Computed values

Calculations on BaThO3 in I4/mmm with r2SCAN yield a density ρ of 7.49 g/cm³, an E<sub>hull</sub> (compound itself excluded from the hull) of 41 meV per atom and an E<sub>coh</sub> of 6.90 eV per atom. Measurements on BaThO3 (perovskite type) find a density of 7.68 g/cm³ (X-ray cell volume).